Sr₂AsBr (space group I4₁/amd); SOGGA; bulk modulus 33 GPa
Mg₄Au₃Bi intermetallic (space group R3̄m); PBEsol; bulk modulus 64 GPa
RbInSeS (space group P2/m); SevenNet-l3i5 (machine-learned potential); bulk modulus 35 GPa
CdZn3O4 (space group R-3m); MACE-MPA-0 (machine-learned potential); bulk modulus 159 GPa
Ag₃AuAl₄S₂Te₆ (space group P1); PET-OMAD-S+D3(BJ) (machine-learned potential); bulk modulus 48 GPa
ordered MgTe₀.₂₅S₀.₇₅ (space group Cm); HSE06; bulk modulus 52 GPa
Cs₂MgBr₂Cl₂ (space group I4/mmm); HSE06; bulk modulus 17 GPa
Ca₃Ir₂Ge₄ (calcium iridium germanide) (space group C2/m); PBEsol; bulk modulus 78 GPa
In₅P₂As₂Sb (space group Cm); MACE-MPA-0 (machine-learned potential); bulk modulus 54 GPa
LiAl₂Pt₃Pd₆ intermetallic (space group C2/m); r2SCAN; bulk modulus 183 GPa
Pd₂SnSe₃ (palladium tin selenide) (space group P3̄m1); PBEsol; bulk modulus 67 GPa
Hf3ZrFe4 (space group P4/mmm); PBEsol; bulk modulus 185 GPa
InAu₂SbBi₂ (space group Cm); PBEsol; bulk modulus 76 GPa
CaYRh₂ intermetallic (space group P4/mmm); PET-OMat-S (machine-learned potential); bulk modulus 79 GPa
MoFe₄ intermetallic (space group P1̄); EAM (force field); bulk modulus 184 GPa
Ir₄Rh₄Zn₄Al₃In (space group P4̄2m); r2SCAN; bulk modulus 216 GPa
Rb₂GeClI₂Br (space group Immm); vdW-DF2; bulk modulus 16 GPa
Sc₄Rh₂AuCu intermetallic (space group R3̄m); PET-MAD-S 1.6 (machine-learned potential); bulk modulus 116 GPa
Mn6Fe3CoNi2 (space group Cm); MACE-MPA-0 (machine-learned potential); bulk modulus 161 GPa
Cr₅MnRh₆ intermetallic (space group Cmmm); SevenNet-l3i5 (machine-learned potential) (remark: not the ground state); bulk modulus 186 GPa
Cd₃Zn₃S₂Te₃Se (space group Pm); Stillinger-Weber (force field); bulk modulus 62 GPa
Ba₂AuO₄ (barium gold oxide) (space group I4/mmm); PBEsol; bulk modulus 110 GPa
Ti₄N (titanium nitride) (space group Pm3̄m); HSE06; bulk modulus 175 GPa
Y₆C₂NTe₃ (space group C2/m); PET-OMAD-S (machine-learned potential); bulk modulus 96 GPa
Hf2IrSi2 (space group P4/mbm); PET-MAD-S 1.6 (machine-learned potential); bulk modulus 159 GPa
Ba₄SbTe₂Br (space group I4/mmm); PBEsol; bulk modulus 29 GPa
Ca₅Zn₄Ge (calcium zinc germanide) (space group P4/mmm); PBEsol; bulk modulus 40 GPa
Pd₃AgO₆ (palladium silver oxide) (space group Cmmm); MACE-MPA-0 (machine-learned potential); bulk modulus 146 GPa
Zr4O4Te3S (space group I4mm); MACE-MPA-0+D3(BJ) (machine-learned potential) (remark: doubtful: it relaxed to a cell whose proportions differ from the given one's by over 8%); bulk modulus 88 GPa
Cs₃La₃Te₅S (space group Cm); PET-OMAD-S (machine-learned potential); bulk modulus 23 GPa
Mn₃N₂ (manganese nitride) (space group R3̄c); PET-OMat-S (machine-learned potential); bulk modulus 155 GPa
Cd₂Pb₂P₃Sb (space group C2); PET-MAD-S 1.6 (machine-learned potential); bulk modulus 50 GPa